First-principles data

Q: What does r2SCAN give for an O atom (bonded to 1 In, 1 Ga and 2 Zn; 3.51 Å from the defect) at an O vacancy (charge 0; the missing O was bonded to 2 Ga and 2 Zn; nearest metals Ga at 1.5 Å, Zn at 1.8 Å, Zn at 1.9 Å, Ga at 2.4 Å and Zn at 3.5 Å) in non-crystalline InGaZnO4 formed by cooling at 3 kelvin per picosecond (remark: such values missed their lab check; a learned potential made the glass)?
A: The quadrupole coupling C_Q of ¹⁷O is 2.62 MHz and the field-gradient asymmetry η is 0.45.

Task: estimate the LAK on r2SCAN geometries result for an O atom (bonded to 2 Ga at 1.80 to 1.82 Å) in amorphous gallium-zinc oxide (5:1 Ga:Zn) (defect-free, quenched sample 2) (remark: such values missed their lab check; a learned potential made the glass).
Answer: quadrupole coupling C_Q of ¹⁷O 4.56 MHz